{"compound": "La2MnZnN", "space_group": "P4/mmm", "system": "neutral Zn-on-La antisite, 30-atom cell", "method": "r²SCAN", "largest shift of a host atom [Å]": 0.448}
{"compound": "zinc cadmium oxide (Zn2CdO3)", "space_group": "Cmc21, no. 36", "method": "PBEsol+D3", "volume [Å³ per atom]": 13.0}
{"compound": "Zr-V-Ru compound Zr5VRu4", "space_group": "P4/mmm, no. 123", "method": "HISS", "remark": "not the ground state; doubtful", "density of states within about 0.2 eV of the Fermi level [states/eV per atom]": 0.371}
{"compound": "copper aluminum germanide (CuAlGe)", "space_group": "F-43m, no. 216", "system": "neutral interstitial aluminum (Al_i), 24-atom cell, chemical potentials of the pure elements", "method": "HSE", "remark": "doubtful: it includes the strain energy of another functional's geometry", "formation energy [eV]": 2.12}
{"compound": "Co-Cu compound CoCu2", "space_group": "P2/m, no. 10", "system": "(001) facet, t_film = 12.3 Å", "method": "HSEsol", "work function [eV]": 4.94}
{"compound": "epsilon-indium monoselenide", "system": "Re substituting for Se (site 1 of 2), 1 in 16", "method": "r²SCAN", "net spin moment of the cell [μB]": 3, "largest spin moment on one atom [μB]": 2.527}
{"compound": "Cu2CdSiSe2Te2", "space_group": "Fmm2, no. 42", "method": "MS2", "calculated widest gap near the Fermi level [eV]": 0.478, "calculated gap between filled and empty levels [eV]": 0.478}
{"compound": "VOF (vanadium(III) oxyfluoride)", "space_group": "P41212, no. 92", "system": "(001) facet, t_film = 9.1 Å", "method": "WC", "density of states within about 0.2 eV of the Fermi level [states/eV per atom]": 0.582, "spin polarisation near the Fermi level [%]": 100, "largest spin moment on one atom [μB]": 1.900}